DFT results

GGA-PBEsol gives the Va(N)⁰ defect (site 5 of 5) in Al₂B₃N₅ [Cm, monoclinic] (30-site supercell, all Δμ = 0 relative to the elemental phases) a defect formation energy of 6.31 eV.

WC predicts that iridium germanide (IrGe) [Pnma, orthorhombic] has a density of electronic states g(E) within roughly 0.2 eV on either side of the Fermi level of 0.551 states/eV per atom.

GGA-PBE predicts that Ag₉In₂Sn intermetallic [P-3m1, trigonal] has a density of electronic states g(E) within roughly 0.4 eV on either side of the Fermi level of 0.290 states/eV per atom.

MEAM (force field) predicts that the (110) surface of Mn2CoNi [P4/mmm] (6.1 Å film) has a surface energy σ of 1.49 J/m^2.

GGA-PBEsol predicts that a 2D form of lead oxide (PbO) has a lattice parameter a of 3.972 Å, an average distance from each atom to its closest neighbor of 2.318 Å, a height difference Δz between the highest and lowest atoms of 2.389 Å and an avg. distance from Pb to its 4 NNs of 2.318 Å.

rev-vdW-DF2 predicts that Bi2SbGaTe6 [Cm] (remark: doubtful) has a density of electronic states g(E) within roughly 0.2 eV on either side of the Fermi level of 0.157 states/eV per atom.

RPBE gives the (11-20) surface of Mg2Cd2Se3Te [P3m1] (6.6 Å film) (remark: doubtful: it includes the strain energy of another functional's geometry) a surface energy σ of 0.25 J/m^2.

PBE+rVV10L gives the Zr(Ti)⁰ defect in zirconium titanium nitride (ZrTi₂N₃) [P-3m1, trigonal] (supercell size: 24 atoms) a density of electronic states g(E) within roughly 0.4 eV on either side of the Fermi level of 0.375 states/eV per atom.

PET-MAD-S 1.6 (machine-learned potential) gives the (100) surface of TaNbN2 [Imm2] (4.4 Å film) a surface energy σ of 3.35 J/m^2.

revTPSS gives rubidium gold chloride (RbAuCl₃) [C2/m, monoclinic] a m_e* of 0.33 m₀.

GGA-PBE gives a (11-20)-oriented surface of lead cadmium sulfide (Pb₃CdS₄) [R-3m, rhombohedral] (t_film = 10.4 Å) an EA of 4.00 eV.

GGA-PBEsol predicts that a (11-20)-oriented surface of FeCo₆ intermetallic [R-3m, rhombohedral] (t_film = 6.1 Å) has a density of electronic states g(E) within roughly 0.2 eV on either side of the Fermi level of 1.153 states/eV per atom, a spin polarisation of the electronic states near the Fermi level of -74.15 % and a largest single-site spin moment (m_max) of 2.900 Bohr magnetons.

revPBE+D3(BJ) predicts that In₆Ga₂Se₅S₃ [Pm, monoclinic] has a computed maximum bandgap in the neighbourhood of the Fermi energy of 0.636 eV and a computed ε(lowest unoccupied) − ε(highest occupied) of 0.636 eV.

AM05 gives a (0001)-oriented surface of indium oxide (In₂O₃) [P3₁21, trigonal] (t_film = 4.9 Å) a surface energy σ of 1.28 J/m^2.

GGA-PBE predicts that the ordered In₀.₅Ga₀.₅Sb(11-20) surface [P3m1, trigonal] (t_film = 8.9 Å) has an EA of 3.60 eV.

GGA-PBE gives the tetragonal LiErO₂(001) surface (t_film = 7.8 Å) a net magnetic moment μ of 0.75 μB/atom.